First-principles data

HSE06 + SOC run on 2H delafossite copper indium oxide, conduction-band electrons finished: Seebeck coefficient at 900 K (doping 1e+18 per cm³) = -540 μV/K, Seebeck coefficient at 900 K (doping 1e+19 per cm³) = -343 μV/K, Seebeck coefficient at 900 K (doping 1e+20 per cm³) = -162 μV/K